DFT results

Q: What does r2SCAN meta-GGA give for the 193Ir nuclear gamma resonance (NGR) spectrum of CuPdIrMg3Y3 (space group P-6)?
A: The Ir Mössbauer isomer shift with respect to iridium metal is 2.17 mm/s.

Task: estimate the r²SCAN+rVV10 result for the 193Ir Mössbauer spectrum of Er6IrI10 (space group P-1).
Answer: Ir Mössbauer isomer shift with respect to iridium metal 3.41 mm/s